The (221) surface of RaVSe3 in Cmc21 was studied in r²SCAN (remark: may be polar), where its surface energy equals 0.36 J m⁻².

The (331) surface plane of Y2Mn2O7 (yttrium manganese oxide) in Fd-3m was studied in r²SCAN (remark: may be polar), where its surface energy equals 1.53 J m⁻².

Ti2NbO6 (titanium niobium oxide) in P-31m was studied in r²SCAN, where its spin polarization of the current (negative for minority spin) equals 98 %, its lowest plasma frequency ωp along any direction equals 1.43 eV, its maximum plasma frequency over all directions equals 2.31 eV, its resistivity–mean free path product equals 25.8 10⁻¹⁶ Ω m², its resistivity times electron mean free path along the axis where the product is smallest equals 16.1 10⁻¹⁶ Ω m² and its resistivity–mean free path product along the least favorable axis equals 37.1 10⁻¹⁶ Ω m².

huntite-type lanthanum scandium borate was studied in HSE, where its net magnetization equals 0.00 Bohr magnetons per atom.